We ran LDA on PtNi₃Cu₂Al₄ (112̄0) (No. 156) (8.0 Å film) and found that its work function is 4.7 eV.
When Cu₂In₂Sb (100) (No. 12) (8.6 Å film) is calculated with LDA, the work function is 4.2 eV.
We ran HISS on Cu₆InSn (112̄0) (No. 187) (8.1 Å film) (remark: doubtful) and found that its work function is 4.1 eV.
When ZrTiGeSi₃ (100) (No. 5) (6.5 Å film) is calculated with r²SCAN, the work function is 4.1 eV.